{"compound": "trigonal Hf₂CN₄", "space_group": "#164", "system": "+2% biaxial strain parallel to (0001)", "method": "GGA-PBEsol", "theoretical band gap E_g [eV]": 2.40}
{"compound": "LuMn2Sn2", "space_group": "I4/mmm", "method": "PET-OMat-S (machine-learned potential)", "remark": "not the ground state", "polycrystalline shear modulus in the Voigt-Reuss-Hill approximation [GPa]": 21.91, "E_Hill [GPa]": 58.80, "elastic modulus C11 [GPa]": 65.68, "elastic modulus C12 [GPa]": 56.42, "elastic modulus C13 [GPa]": 52.15, "elastic modulus C33 [GPa]": 120.6}
{"compound": "rhombohedral Sc₄CoPd₂Zn", "space_group": "#166", "method": "optPBE-vdW", "E_f [eV per atom]": -0.65}
{"compound": "monoclinic Hg₂Zn₃Se₃Te₂", "space_group": "#8", "method": "PET-OMAD-S+D3(BJ) (machine-learned potential)", "E_f [eV per atom]": -0.31}
{"compound": "rhombohedral YCr₂AlO₆", "space_group": "#146", "method": "MACE-MPA-0+D3(BJ) (machine-learned potential)", "elastic modulus C44 [GPa]": 91.29, "Voigt-Reuss-Hill Poisson ratio ν_VRH": 0.313, "longitudinal wave velocity of the polycrystalline aggregate [km/s]": 7.964, "polycrystalline transverse sound velocity [km/s]": 4.158, "θ_D from elastic constants [K]": 629.0}
{"compound": "trigonal AgCu₃Al₆", "space_group": "#156", "method": "PET-OMat-S (machine-learned potential)", "min. optical phonon freq. at Γ (imag. as negative) [cm^-1]": 60.86}
{"compound": "trigonal BaCaAg₂As₂", "space_group": "#164", "system": "-1.5% [112̄0] uniaxial strain", "method": "HSE", "a-axis length [Å]": 4.560, "lattice parameter c [Å]": 8.365, "theoretical density [g/cm³]": 6.050, "mean NN distance [Å]": 2.845, "shortest As–X distance (X in the first shell) [Å]": 2.619, "longest center-to-vertex distance in the As coordination polyhedron [Å]": 2.635}
{"compound": "tetragonal Ru₅Mo₃", "space_group": "#123", "method": "r²SCAN", "remark": "doubtful", "D(E) averaged from about 0.2 eV below to about 0.2 eV above E_F [states/eV per atom]": 0.869}
{"compound": "CsCr5Se8", "space_group": "C2/m", "system": "at 0.5 GPa", "method": "PBEsol+DMFT", "maximum long-time d-shell magnetic moment in the paramagnetic phase [μ_B]": 3.205, "largest equal-time local magnetic moment of any d shell [μ_B]": 3.416}
{"compound": "orthorhombic LiSiNO", "space_group": "#59", "method": "GGA-PBEsol", "incompressibility [GPa]": 174}
{"compound": "monoclinic ZrTa₃C₄", "space_group": "#12", "method": "r²SCAN", "average volume per atom [A^3/atom]": 11.6}
{"compound": "monoclinic SnMoSSe₃", "space_group": "#6", "method": "r2SCAN+rVV10", "a-axis length [Å]": 5.868, "b-axis lattice constant [Å]": 3.577, "lattice parameter c [Å]": 6.739, "theoretical density [g/cm³]": 5.679, "mean NN distance [Å]": 2.492, "conventional unit cell angle β [degrees]": 91.55}
{"compound": "SrCo2Al9", "space_group": "P6/mmm", "method": "GGA-PBEsol", "D(E) averaged from about 0.4 eV below to about 0.4 eV above E_F [states/eV per atom]": 0.206}
{"compound": "monoclinic Ga₂Al₄Sb₅As", "space_group": "#8", "method": "GGA-PBEsol", "E_f [eV per atom]": -0.14}
{"compound": "Mg2ZrTiO6", "space_group": "P4/mmm", "method": "WC", "theoretical E_g (direct) [eV]": 1.014}
{"compound": "orthorhombic TaTiRu₁₀", "space_group": "#47", "method": "r²SCAN", "average volume per atom [A^3/atom]": 14.2}